DFT results

When RuPtO4 (space group Cmmm) (+2.4% biaxial strain in the (001) plane, other dimensions held) is calculated with hybrid DFT (HSE06), the elastic strain energy is 21.59 meV atom⁻¹ and the half-trace of the in-plane stress tensor (compression negative) is 13.10 GPa.

When Cu4TiAgPt4 (space group Pmmm) (-1.5% biaxial strain in the (100) plane) is calculated with EAM (force field) (remark: doubtful: it relaxed to a cell whose proportions differ from the given one's by over 8%), the elastic strain energy is 4.596 meV atom⁻¹ and the half-trace of the in-plane stress tensor (compression negative) is -3.565 GPa.

When zinc-blende BeS (space group F-43m) (-2% biaxial strain in the (111) plane) is calculated with WC, the elastic strain energy is 9.022 meV atom⁻¹ and the half-trace of the in-plane stress tensor (compression negative) is -4.985 GPa.

We ran DFT (r2SCAN) on Bi2SiO5 (space group Cmc21) (-0.5% biaxial strain in the (100) plane) and found that its elastic strain energy is 0.349 meV atom⁻¹ and its half-trace of the in-plane stress tensor (compression negative) is -0.801 GPa.

We ran DFT (r2SCAN) on ZnGa2SiAs4 (space group I-42m) (+2% biaxial strain in the (100) plane, other dimensions held) and found that its elastic strain energy is 9.027 meV atom⁻¹ and its half-trace of the in-plane stress tensor (compression negative) is 3.128 GPa.

When Mg3Zn2O5 (space group I4/mmm) (+3.6% shear strain between [001] and [100]) is calculated with DFT (r2SCAN), the elastic strain energy is 4.829 meV atom⁻¹ and the tangential stress is 4.538 GPa.

We ran PET-OMAD-S (machine-learned potential) on ScInGa2N4 (space group R-3m) (+2.4% biaxial strain in the (0001) plane, other dimensions held) and found that its elastic strain energy is 18.45 meV atom⁻¹ and its half-trace of the in-plane stress tensor (compression negative) is 10.91 GPa.

When GaInSTe (space group P-3m1) (-1% biaxial strain in the (0001) plane) is calculated with DFT (LDA), the elastic strain energy is 1.397 meV atom⁻¹ and the half-trace of the in-plane stress tensor (compression negative) is -0.857 GPa.

When Al3Mn4Si (space group P4/mmm) (+2.25% biaxial strain in the (001) plane, other dimensions held) is calculated with MACE-MPA-0 (machine-learned potential) (remark: doubtful: it relaxed to a cell whose proportions differ from the given one's by over 8%), the elastic strain energy is 10.68 meV atom⁻¹ and the half-trace of the in-plane stress tensor (compression negative) is 5.605 GPa.

When AlAs (+4.5% shear strain between [001] and [110]) is calculated with DFT (r2SCAN), the elastic strain energy is 8.418 meV atom⁻¹ and the tangential stress is 2.619 GPa.

We ran Tersoff (force field) on 15R-SiC (-0.8% biaxial strain in the (11-20) plane) and found that its elastic strain energy is 2.365 meV atom⁻¹ and its half-trace of the in-plane stress tensor (compression negative) is -4.764 GPa.

When SnSb2Te4 (space group R-3m) (-1.2% biaxial strain in the (0001) plane) is calculated with r2SCAN+rVV10, the elastic strain energy is 2.211 meV atom⁻¹ and the half-trace of the in-plane stress tensor (compression negative) is -0.922 GPa.

When AlIn3Se6 (space group R3) (+0.75% biaxial strain in the (0001) plane) is calculated with r2SCAN+SOC, the elastic strain energy is 1.188 meV atom⁻¹ and the half-trace of the in-plane stress tensor (compression negative) is 1.012 GPa.

We ran r2SCAN+D3(BJ) on HfSSe (space group P3m1) (-1% biaxial strain in the (0001) plane) and found that its elastic strain energy is 2.455 meV atom⁻¹ and its half-trace of the in-plane stress tensor (compression negative) is -1.685 GPa.

We ran DFT (r2SCAN) on TaN (space group I4_1md) (+0.8% biaxial strain in the (001) plane) and found that its elastic strain energy is 3.547 meV atom⁻¹ and its half-trace of the in-plane stress tensor (compression negative) is 6.736 GPa.

When thortveitite-type Sc2Ge2O7 (+3% biaxial strain in the (100) plane, other dimensions held) is calculated with DFT (PBEsol), the elastic strain energy is 20.96 meV atom⁻¹ and the half-trace of the in-plane stress tensor (compression negative) is 8.568 GPa.